{"compound": "CrRu3", "space_group": "#194", "method": "HSE06", "density of states within about 0.4 eV of the Fermi energy [states/eV per atom]": 0.766}
{"compound": "Pd4NiCuSn2", "space_group": "#47", "system": "Pt atom occupying a Pd lattice site (site 1 of 3), with 25% platinum", "method": "MVS", "density of states within about 0.4 eV of the Fermi energy [states/eV per atom]": 0.367}
{"compound": "Ca2CuO3", "space_group": "#71", "system": "Bi atom occupying a Ca lattice site, 1/10 substitution", "method": "optB88-vdW", "density of states within about 0.4 eV of the Fermi energy [states/eV per atom]": 0.185}
{"compound": "CaMg2LaAg4", "space_group": "R-3m", "system": "neutral Ca vacancy, 32-atom cell", "method": "HSE06", "density of states within about 0.4 eV of the Fermi energy [states/eV per atom]": 0.491}
{"compound": "LaZn2GaGe", "space_group": "Cmme", "system": "Ni substituting for Ge, 1 in 6", "method": "PBEsol", "density of states within about 0.4 eV of the Fermi energy [states/eV per atom]": 0.303}
{"compound": "TiPd2", "space_group": "#139", "system": "vanadium atom occupying a Pd lattice site, 1/18 substitution", "method": "r2SCAN+D3(BJ)", "density of states within about 0.4 eV of the Fermi energy [states/eV per atom]": 0.581, "spin polarization near the Fermi level [%]": 4.57, "net spin magnetisation per cell [μB]": 3.072, "maximum local spin moment [μB]": 2.311}
{"compound": "Hf2NbAg", "space_group": "#123", "system": "neutral Hf vacancy, 32-atom supercell", "method": "optB88-vdW", "density of states within about 0.4 eV of the Fermi energy [states/eV per atom]": 1.009}
{"compound": "D019 WIr3", "space_group": "#194", "method": "LDA", "density of states within about 0.4 eV of the Fermi energy [states/eV per atom]": 0.563}
{"compound": "AgAl4", "space_group": "#139", "system": "Li atom occupying an Ag lattice site, 1/5 substitution", "method": "r2SCAN", "remark": "doubtful", "density of states within about 0.4 eV of the Fermi energy [states/eV per atom]": 0.314}
{"compound": "CdI2-type ZrTe2", "system": "Ti atom occupying a Zr lattice site, with 25% titanium", "method": "r2SCAN-L", "density of states within about 0.4 eV of the Fermi energy [states/eV per atom]": 0.349}
{"compound": "BaCaZn2Ga2", "space_group": "#164", "method": "PBEsol", "density of states within about 0.4 eV of the Fermi energy [states/eV per atom]": 0.519}
{"compound": "NbVB", "space_group": "#139", "system": "neutral B vacancy, 30-atom supercell", "method": "AM05", "density of states within about 0.4 eV of the Fermi energy [states/eV per atom]": 0.534}
{"compound": "VRh3", "space_group": "Pm-3m", "system": "In substituting for V, 1 in 8", "method": "vdW-DF-cx", "density of states within about 0.4 eV of the Fermi energy [states/eV per atom]": 0.782}
{"compound": "MnRu2As", "space_group": "P4/mmm", "system": "neutral As-on-Ru antisite, 32-atom cell", "method": "r2SCAN+rVV10", "density of states within about 0.4 eV of the Fermi energy [states/eV per atom]": 0.534, "spin polarization near the Fermi level [%]": 54.93, "net spin magnetisation per cell [μB]": 30.88, "maximum local spin moment [μB]": 3.676}
{"compound": "Ta2Ru3Pd3", "space_group": "#47", "method": "HSE06", "density of states within about 0.4 eV of the Fermi energy [states/eV per atom]": 0.454}
{"compound": "WFe4Al", "space_group": "#216", "method": "v2-sregTM", "density of states within about 0.4 eV of the Fermi energy [states/eV per atom]": 0.795, "spin polarization near the Fermi level [%]": -6.11, "maximum local spin moment [μB]": 1.806}